DFT results

## ordered Mg₂Ge₀.₅Si₀.₅O₄ [P3m1, no. 156]
PBEsol results
me*: 0.41 m₀

## CoAg [Pm3̄m, no. 221]
r2SCAN results
net magnetic moment μ: 1.0 μB per atom

## LiVAsO5 [Pnma], +1.5% uniaxial strain along [100], other dimensions held
PBE results
average nearest-neighbour interatomic distance: 1.745 Å
min. Li–1NN distance: 2.063 Å
maximum first-shell Li–neighbour separation r_max: 2.253 Å

## ordered AlP₀.₅As₀.₅ [Pmn2₁, no. 31]
HSE06 results
calculated Eg (direct): 2.151 eV

## MgSn₇O₈ [I4mm, no. 107], sheared by +1.8% between the [100] and [001] axes
PBE+D3(BJ) results
average nearest-neighbour interatomic distance: 2.188 Å
min. Mg–1NN distance: 1.984 Å
maximum first-shell Mg–neighbour separation r_max: 1.985 Å

## GeSSe [P3m1, no. 156]
PBE+D3(BJ) results
mean atomic volume: 21 Å3/atom

## ordered Cd₀.₅Zn₀.₅O [P3m1, no. 156], biaxially strained by +1.5% in the (0001) plane, cell otherwise fixed
PET-OMat-S+D3(BJ) (machine-learned potential) results
strain energy: 4.287 meV atom⁻¹
half-trace of the in-plane stress tensor (compression negative): 3.107 GPa

## Nb₂CoAlS₂ [Pm, no. 6]
PBE results
mean atomic volume: 15 Å3/atom

## ε-ZrH2 [I4/mmm]
MACE-MPA-0 (machine-learned potential) results
remark: doubtful: it relaxed to a cell whose proportions differ from the given one's by over 8%
lowest zone-centre optic mode frequency (negative when imaginary): 962.0 1/cm

## Be₁₂Ta [I4/mmm, no. 139]
WC results
average DOS within approximately ±0.4 eV of the Fermi level: 0.184 states/eV per atom

## GaSe, sheet, -1% uniaxial strain along a shortest lattice vector
PET-MAD-S 1.6 (machine-learned potential) results
remark: without LO-TO splitting
maximum zone-center phonon frequency (no LO-TO splitting): 302 1/cm

## WSSe, sheet, in-plane strain: -1%, biaxial
HSE06 results
remark: doubtful: the step to a band edge, which was taken from another method's bands, may not hold here
ionization energy: 6.2 eV

## ordered Sr₀.₅Ca₀.₅SnO₃ [P4/mmm, no. 123]
r2SCAN results
B0: 169 GPa

## Ca₅Ge₃H [I4/mcm, no. 140], sheared by +6.75% between the [100] and [001] axes
PBE+D3(BJ) results
remark: doubtful
average DOS within approximately ±0.4 eV of the Fermi level: 0.416 states/eV per atom

## BaCaVO₄ [I4mm, no. 107]
PBEsol results
unit-cell parameter a: 3.811 Å
cell length c: 12.70 Å
mass per unit volume: 5.265 g/cc
average nearest-neighbour interatomic distance: 2.099 Å
min. Ca–1NN distance: 2.529 Å
maximum first-shell Ca–neighbour separation r_max: 2.702 Å

## ordered In₀.₅Ga₀.₅Se [R3m, no. 160], +1% (0001) biaxial strain
PET-MAD-S 1.6+D3(BJ) (machine-learned potential) results
strain energy: 1.699 meV atom⁻¹
half-trace of the in-plane stress tensor (compression negative): 0.956 GPa

## Ru₂Cu₅Al₅ [R3, no. 146], +1% (0001) biaxial strain
PBE results
mean atomic volume: 14 Å3/atom

## Al5P3As2 [I-4m2]
GFN1-xTB (tight binding) results
stiffness matrix element C44: 45.02 GPa
Poisson's ratio (Hill): 0.286
empirically estimated Vickers hardness: 5.191 GPa
longitudinal sound velocity vl (polycrystalline): 6.266 km/s
polycrystalline shear wave velocity: 3.430 km/s
Debye temperature from elastic constants: 409.7 K

## NaLaHfSnO₆ [I4̄, no. 82], +1.6% [110] uniaxial strain
r2SCAN results
remark: doubtful
harmonic mean of the directional hole effective masses: 1.822 m₀

## cobalt monosilicide (CoSi) [F4̄3m, no. 216]
rSCAN results
average DOS within approximately ±0.2 eV of the Fermi level: 0.465 states/eV per atom
average band velocity magnitude at EF: 6.014 10⁵ m/s
ΔE (vs. P213 phase): 1018 meV atom⁻¹

## TlIn₃Sb₄ [P3m1, no. 156]
SevenNet-0 (machine-learned potential) results
stiffness matrix element C44: 9.58 GPa

## InAl2As2Sb [Imm2], -0.8% uniaxial strain along [010]
PBEsol results
strain energy: 0.466 meV atom⁻¹
uniaxial stress σ (positive in tension): -0.666 GPa

## HfZrTiN₃ [P3m1, no. 156], +2.4% [112̄0] uniaxial strain
PBEsol results
mean atomic volume: 11 Å3/atom

## HfVN₂ [Imm2, no. 44]
r2SCAN results
average DOS within approximately ±0.2 eV of the Fermi level: 0.166 states/eV per atom
average band velocity magnitude at EF: 1.843 10⁵ m/s
electron spin polarization in an energy window around EF: -65.33 %
highest spin moment of any atom: 0.662 Bohr magnetons